Calculated properties

At the r2SCAN+rVV10 level, the reaction Si-H* + GaMe3 → Si-GaMe2* + CH4 (ligand exchange on a hydrogen-ended surface) on Si(111) with all top-layer Si atoms singly H-terminated (1.15 nm² surface cell) shows a zero-point correction to the activation barrier (from the adsorbed state) of 0.01 eV, a zero-point correction to the transition-state energy (relative to the separated reactants) of 0.03 eV, a zero-point correction to the adsorption energy before reaction of 0.02 eV and a zero-point correction to the reaction energy (from the separated reactants to the separated products) of 0.08 eV.